Simulation summary

Q: What does r2SCAN+rVV10//rev-vdW-DF2 give for MoO2F adsorbed on the Mo(110) surface (remark: the same calculation in rev-vdW-DF2 missed its lab check on binding energies)?
A: The adsorption free energy in the harmonic approximation at 200 °C and 10 Pa is -4.29 eV, the adsorption free energy in the harmonic approximation at 300 °C and 10 Pa is -4.01 eV and the adsorption free energy in the harmonic approximation at 400 °C and 10 Pa is -3.73 eV.